First-principles data

hydroxylated monoclinic HfO2(-111) surface (2.3 terminal OH/nm², 2.3 bridging OH/nm²), P atom (bonded to 3 Cl) of intact adsorbed PCl3, surface coverage 0.76 nm⁻² by r²SCAN ΔSCF on r²SCAN+rVV10 geometries (remark: its lab check passed, but had no case like this; at best metastable, as a reacted form is lower; less sure, as electrons probably drifted into a level that the hole pulls down) -> binding energy E_b of the phosphorus 2p3/2 level with respect to the vacuum level of the surface without adsorbates (calibrated to one measured line) 138.83 eV
uncovered (110) face of tungsten, P atom (bonded to 4 W of the surface) of reacted PCl3 (split into P (on W) and 3 × Cl (on W)), surface coverage 0.88 nm⁻² by r²SCAN ΔSCF on r²SCAN+rVV10 geometries (remark: its lab check passed, but had no case like this; other products may be lower) -> P 2p3/2 core-level binding energy (CLBE, Fermi-level reference, aligned to one measured peak) 128.14 eV